DFT results

We ran HSE06 + spin-orbit coupling on free holes in bismuth scandium sulfide Bi<sub>3</sub>ScS<sub>6</sub> (space group R-3) and found that its highest power factor over relaxation time (300 K) is 19 ×10¹⁰ W/(m K² s), its highest power factor over relaxation time (600 K) is 25 ×10¹⁰ W/(m K² s) and its highest power factor over relaxation time (900 K) is 28 ×10¹⁰ W/(m K² s).